[rev-vdW-DF2//r²SCAN+rVV10] Rh(111) with an adatom, reaction Rh* + 3 Hacac(g) → Rh(acac)3(g) + 1.5 H2(g) at the added Rh atom (originally bonded to 3 Rh), 1.55 nm² cell (remark: not checked against measurements; its electronic state is in doubt; r2SCAN+rVV10's magnetism here may be an artefact): ΔE_overall per atom removed = -0.80 eV
[r²SCAN ΔSCF on r²SCAN+rVV10 geometries] OH/H-terminated Si(100)-(2×1) (one of each per dimer, all OH on the same side of the dimer row), N atom (in C3HCoNO4; bonded to H, O and Co, and to Si of the surface) of reacted Co(CO)3(NO) (turned into C3HCoNO4 (with H from the slab, on Si)), coverage 0.85 per nm² (remark: not checked against measurements; the surface is metastable, as it has a lower form; other products may be lower; less sure, as electrons probably drifted into a level that the hole pulls down): N 1s core-electron binding energy shift (ΔCEBE) relative to the N with bonded neighbours O and Co in Co(CO)₃(NO) vapour = -3.90 eV, final-state (screening) part of the N 1s shift relative to N bonded to O and Co in gaseous Co(CO)₃(NO) = -1.47 eV
[rev-vdW-DF2 + harmonic transition-state theory] diffusion of S toward the bulk at the stepped Ru(101̄5) surface, 1.0 S atoms/nm², from its most stable site on the surface to that up to 2.15 Å deep (remark: not checked against measurements; the saddle leads to a state with a displaced host atom): log10 k (k in s⁻¹) at 200 °C = -38.6, log10 k (k in s⁻¹) at 300 °C = -29.8, log10 k (k in s⁻¹) at 400 °C = -23.5
[r²SCAN on HSE06 geometries] wurtzite AlN (P63mc), Be on Al's site next to Hf on Al's site, charge -1, spin 1/2, about C1 symmetry, nucleus: Al with 4 N at 1.87 to 1.92 Å, 2.97 Å from the atom with the most spin: aluminum-27 nuclear quadrupole coupling eQV_zz/h = 2.76 MHz, atomic spin population (Voronoi partitioning) = 0.096 electrons
[rev-vdW-DF2] the reaction SiHCl3* → SiCl3* + H* on Co/Si-terminated CoSi(100) precovered with 0.6 iPr-dad per nm², 1.56 nm² cell, iPr-dad: 1,4-diisopropyl-1,4-diazabutadiene (remark: this method missed its lab check on clean surfaces' barriers; the clean surface's value is doubtful; the clean surface's cell may differ in width): coverage-induced shift of the transition-state energy from its clean-surface value, both relative to the gas phase = -0.37 eV
[r2SCAN] O-doped cubic BN (F-43m) with 6.25% of the N sites substituted (5.3×10²¹ cm⁻³), periodic array of neutral dopants, at the undoped r2SCAN lattice, no spin-orbit coupling (remark: the same calculation in HSE06 missed its lab check): calculated host band gap change from the same number of free electrons alone (jellium countercharge, no dopant atoms) = -0.047 eV, optical mass of the pristine host at the same free-electron density with compensating jellium = 0.478 m_e, unscreened plasma frequency of the undoped host with the same number of electrons in a jellium background = 3.91 eV
[LAK on r²SCAN geometries] am-InGaZnO₄, O atom (bonded to 2 In and 1 Zn; 3.84 Å from the defect) at an O vacancy holding one H (charge -1; as H on metal; the missing O was bonded to 2 In and 1 Zn; nearest metals In at 1.8 Å, In at 1.9 Å, Zn at 2.2 Å, Ga at 2.8 Å and Ga at 3.0 Å) (remark: such values missed their lab check; a learned potential made the glass; the structure isn't a minimum in HSE06; it may ionize in a larger cell; metals trap two of the electrons, and in HSE06 such forms are almost never as stable as charge +1): C_Q (e²qQ/h) of ¹⁷O = 4.41 MHz
[r2SCAN] In-Ga-Zn oxide (amorphous, 3:1:2 metal atomic ratio), Ga atom (with a share of the trapped electrons; neighbours O at 1.87, 1.97 and 2.01 Å; nearest metal Zn at 2.47 Å; 4.79 Å from the defect) at interstitial H (charge -1; as a hydroxyl; nearest metals Ga at 2.3 Å, Zn at 2.6 Å, In at 2.7 Å, Ga at 2.8 Å and In at 2.8 Å) (remark: such values missed their lab check; a learned potential made the glass; it may ionize in a larger cell; metals trap two of the electrons, and in HSE06 such forms are almost never as stable as charge +1): ⁷¹Ga QCC (C_Q) = -26.9 MHz, ηQ = 0.41